| Crystal | Space group | Theory | Result |
|---|---|---|---|
| sodium trisilicate (Na2Si3O7) | P21/c | the Bethe-Salpeter equation (on r²SCAN's bands) | exciton singlet–triplet splitting 179.8 meV; BSE binding energy of the lowest singlet exciton 1.190 eV; splitting between the lowest singlet and the lowest bright exciton 3 meV; energy of the first non-dark singlet exciton relative to the lowest singlet 3 meV |
| Na2AlRhO4 | C2/m | the Bethe-Salpeter equation (on r²SCAN's bands) | exciton singlet–triplet splitting 463.2 meV; BSE binding energy of the lowest singlet exciton 1.785 eV; splitting between the lowest singlet and the lowest bright exciton 1257 meV |
| K3RhH4F10 | P1 | the Bethe-Salpeter equation (on r²SCAN's bands) | exciton singlet–triplet splitting 595.8 meV; BSE binding energy of the lowest singlet exciton 5.002 eV; energy of the first non-dark singlet exciton relative to the lowest singlet 4201 meV |